Crystal  System  Theory  Remark  Result
amorphous WO3  reaction W-O + H2S → W-SH + H-O of one molecule with one W-O bond, at one 1.7 Å bond picked for a low transition state, with the attacked W bonded to 4 O, and the leaving O to 1 W  r2SCAN on r2SCAN+rVV10 geometries  the same calculation in r2SCAN+rVV10 missed its lab check on reaction energies; a learned potential made the glass; other bonds change too; its cells are open ones, with large voids; the search is unsure in glasses with a metal; the attacked bond doesn't fully break  reaction energy (from the free gas and the empty glass, negative if favourable) -0.78 eV
AlN(10-10) with 1 ML NH2 atop surface Al and 1 ML H atop surface N (one per site)  band of the Al-N stretch of NH2 bonded to Al (mixed with the motion of the slab's own bonds; the lower in wavenumber of 2 such; 5 modes per cell) at the reacting site before the step N-H* + HfCl4 → N-HfCl3* + HCl, 0.9 nm² per periodic cell  rev-vdW-DF2  -  harmonic wavenumber (intensity-weighted mean) 691 cm-1
initially unpassivated rhodium (100) surface with fluorine adsorbed to an areal density of 7.0 atoms/nm²  reaction F(g) → F(surface), 1.15 nm² slab cell  rev-vdW-DF2//r2SCAN+rVV10  r2SCAN+rVV10 missed its lab check  mean reaction energy (from zero up to this coverage) -3.98 eV
hexagonal GaN  complex of substitutional Sc on the Ga site and substitutional Ca on the Ga site, charge +1, spin 1, about Cs symmetry, nucleus: Ga with 4 N at 1.92 to 1.96 Å, 1.96 Å from the atom with the most spin, mean of 2 alike  PBEsol on HSE06 geometries  the isotropic part lacks core polarization  isotropic ⁶⁹Ga hyperfine coupling a -29.3 MHz; axial ⁶⁹Ga hyperfine coupling b (A∥ = a + 2b) 1.13 MHz
Si at the Σ9 (114)[1-10] symmetric tilt grain boundary in bcc W  substituting for W, 1.17 solute atoms per nm²  r2SCAN + Landauer transport  this method missed its lab check on pure metals' clean boundaries; may not be converged  specific resistance added to the clean boundary's 0.010 fΩ m²; specific resistance 1.34 fΩ m²; mean electron reflection probability 53.8 %; Landauer conductance per area 0.4018 ×10¹⁵ S/m²
amorphous TiSi2O6  reaction Ti-O + NH3 → Ti-NH2 + H-O of one molecule with one Ti-O bond, lowest found in a search over such bonds  r2SCAN+rVV10  barely checked against measurements; a learned potential made the glass; probably about 0.2 eV too low, to judge by coupled cluster on molecules; the search is unsure in glasses with a metal; a higher saddle may lie on the way  transition-state energy (relative to the free gas and the empty glass) 0.04 eV
pristine Ru(0001)  Al atom (bonded to C and 2 Cl, and to 3 Ru of the surface) of intact adsorbed AlMeCl2, areal coverage of 0.99 per square nanometer  r2SCAN ΔSCF on r2SCAN+rVV10 geometries  not checked against measurements; at best metastable, as a reacted form is lower  core-level Al 2p3/2 binding-energy shift (relative to Al bonded to C and 2 Cl in gaseous AlMeCl2, after adding the adsorbate-free surface's work function) -3.43 eV; initial-state part of the Al 2p3/2 shift (relative to Al bonded to C and 2 Cl in gaseous AlMeCl2, after adding the adsorbate-free surface's work function) -0.49 eV; final-state (screening) part of the Al 2p3/2 shift (relative to Al bonded to C and 2 Cl in gaseous AlMeCl2, after adding the adsorbate-free surface's work function) -2.94 eV
amorphous Ga2O3  O atom (bonded to 2 Ga; 2.64 Å from the defect) at an O vacancy with one H 2.6 Å away (charge -1; as H on metal; the missing O was bonded to 4 Ga; the metals nearest to the vacant site are Ga at 1.5 Å, Ga at 1.8 Å, Ga at 2.3 Å, Ga at 2.3 Å and Ga at 3.3 Å)  LAK on r2SCAN geometries  such values missed their lab check; a learned potential made the glass; metals trap two of the electrons  quadrupole coupling C_Q of ¹⁷O -5.89 MHz